r²SCAN run on BaP2O6 [P21/c] finished: electronic permittivity = 2.69
r²SCAN run on Sc₂(CN₂)₃ [R3̄c] finished: electronic permittivity = 4.33, lowest optical vibration at Γ = 77 cm⁻¹, highest vibration at Γ, with the longitudinal shift = 2275 cm⁻¹
r²SCAN run on YBiCu₂S₄ [P3m1] finished: electronic permittivity = 11.11, lowest optical vibration = 26 cm⁻¹, highest vibration at Γ, with the longitudinal shift = 352 cm⁻¹, frequency of Cu in step with its own copies = 107 cm⁻¹
r²SCAN run on Na4Nb3SbO12 [R-3] finished: electronic permittivity = 4.88, lowest optical vibration at Γ = 21 cm⁻¹, highest vibration at Γ, with the longitudinal shift = 910 cm⁻¹, mean frequency of the polar vibrations = 24 cm⁻¹
r²SCAN run on Na₂MgGeO₄ [Pc] finished: electronic permittivity = 2.59, lowest optical vibration = 110 cm⁻¹, highest vibration at Γ, with the longitudinal shift = 816 cm⁻¹, polar coupling factor 1/ε∞ − 1/ε0 = 0.200
r²SCAN run on NaTlSe [F4̄3m] finished: electronic permittivity = 9.28, lowest optical vibration at Γ = 36 cm⁻¹, highest vibration at Γ, with the longitudinal shift = 196 cm⁻¹, mean frequency of the polar vibrations = 37 cm⁻¹
r²SCAN run on orthorhombic ZnGeN₂ [Pna2₁] finished: electronic permittivity = 5.52, lowest optical vibration at Γ = 131 cm⁻¹, highest vibration at Γ, with the longitudinal shift = 822 cm⁻¹
r²SCAN run on Cs₂GeO₃ [Cmcm] finished: electronic permittivity = 2.94
r²SCAN run on zinc-blende LiF [F4̄3m] finished: electronic permittivity = 1.83, lowest optical vibration at Γ = 454 cm⁻¹, highest vibration at Γ, with the longitudinal shift = 681 cm⁻¹, mean frequency of the polar vibrations = 454 cm⁻¹ [observed: LiF (Fm-3m): electronic permittivity = 1.9 (table mostly at 300 K)]
r²SCAN run on AgTaOCl₄ [C2/m] finished: electronic permittivity = 4.21
r²SCAN run on KAgSe [P4/nmm] finished: electronic permittivity = 5.52
r²SCAN run on Li₂HgO₂ [I4/mmm] finished: electronic permittivity = 3.36, lowest optical vibration at Γ = 158 cm⁻¹, highest vibration at Γ, with the longitudinal shift = 763 cm⁻¹
r²SCAN run on LiBeSnF7 [P21/c] finished: electronic permittivity = 1.73
r²SCAN run on KBi₂ScO₆ [R3] finished: electronic permittivity = 5.00, lowest optical vibration at Γ = 96 cm⁻¹, highest vibration at Γ, with the longitudinal shift = 704 cm⁻¹, mean frequency of the polar vibrations = 135 cm⁻¹
r²SCAN run on CdHfF₆ [R3̄] finished: electronic permittivity = 2.12, lowest optical vibration at Γ = 76 cm⁻¹, highest vibration at Γ, with the longitudinal shift = 637 cm⁻¹
r²SCAN run on PbBrCl [Pnma] finished: electronic permittivity = 5.43
r²SCAN run on Tl₂SnCl₆ [Fm3̄m] finished: electronic permittivity = 3.75
r²SCAN run on K₂MoO₄ [C2/m] finished: electronic permittivity = 2.65
r²SCAN run on LiAu₂I₃ [Fmmm] finished: electronic permittivity = 5.54
r²SCAN run on PbInCl₃ [R3c] finished: electronic permittivity = 4.82
r²SCAN run on H-LaBO3 [P21/m] finished: electronic permittivity = 3.48, lowest optical vibration at Γ = 86 cm⁻¹, highest vibration at Γ, with the longitudinal shift = 1384 cm⁻¹
r²SCAN run on Li₄SeBr₂ [R3m] finished: electronic permittivity = 3.19
r²SCAN run on ZnCrO₄ [Cmcm] finished: electronic permittivity = 4.51
r²SCAN run on Be(BF₄)F [Cc] finished: electronic permittivity = 1.81
r²SCAN run on YBr₄O(ClO₂) [P1̄] finished: electronic permittivity = 4.04
r²SCAN run on kalistrontite (K₂Sr(SO₄)₂) finished: electronic permittivity = 2.49, lowest optical vibration = -23 cm⁻¹, highest vibration at Γ, with the longitudinal shift = 1201 cm⁻¹
r²SCAN run on Na₃NO₄ [Cm] finished: electronic permittivity = 2.37, lowest optical vibration at Γ = 73 cm⁻¹, highest vibration at Γ, with the longitudinal shift = 1035 cm⁻¹, mean frequency of the polar vibrations = 106 cm⁻¹
r²SCAN run on NaAgSe [P4/nmm] finished: electronic permittivity = 6.92, lowest optical vibration at Γ = 51 cm⁻¹, highest vibration at Γ, with the longitudinal shift = 204 cm⁻¹, mean frequency of the polar vibrations = 63 cm⁻¹
r²SCAN run on Sr10Al2ClF25 [Fd-3m] finished: electronic permittivity = 2.25, lowest optical vibration at Γ = 77 cm⁻¹, highest vibration at Γ, with the longitudinal shift = 695 cm⁻¹, mean frequency of the polar vibrations = 154 cm⁻¹
r²SCAN run on ordered Ge₀.₈Si₀.₂ [I4₁/a] finished: electronic permittivity = 14.92
r²SCAN run on tetragonal BiOCl [P4/nmm] finished: electronic permittivity = 5.58
r²SCAN run on Y₂O₂Se [P3̄m1] finished: electronic permittivity = 5.07, lowest optical vibration at Γ = 139 cm⁻¹, highest vibration at Γ, with the longitudinal shift = 572 cm⁻¹